With HSE, we obtain for Ba3SrS4 (Pm-3m, #221) (remark: doubtful: it includes the strain energy of another functional's geometry) a ΔH_mix relative to SrS (Fm-3m) and BaS (Fm-3m) of 24.80 meV atom⁻¹.
With DFT-LDA, we obtain for BaSr3S4 (Pm-3m) (remark: doubtful: it includes the strain energy of another functional's geometry) a ΔH_mix relative to SrS (Fm-3m) and BaS (Fm-3m) of 29.10 meV atom⁻¹.